DFT results

| formula | symmetry | case | functional | isomer shift against Ru metal (Ru) [mm/s] | quadrupole coupling (Ru) [mm/s] | field gradient Vzz (Ru) [×10²¹ V/m²] | field gradient's asymmetry (Ru) |
|---|---|---|---|---|---|---|---|
| GaRuV2 | Immm | ruthenium-99 Mössbauer spectra | DFT-r2SCAN | -0.18 | 0.62 | 8.04 | 0.18 |
| orthorhombic perovskite O3PrRu | - | ruthenium-99 Mössbauer spectra | DFT-r2SCAN | -0.62 | -0.96 | -12.4 | 0.59 |
| PtRu2 | P-3m1 | ruthenium-99 Mössbauer spectra | DFT-r2SCAN | -0.05 | 0.15 | 1.96 | 0.00 |
| Bi2NiRuO6 | P21/c | 99Ru Mössbauer spectrum | DFT-r2SCAN | -0.31 | 0.73 | 9.43 | 0.16 |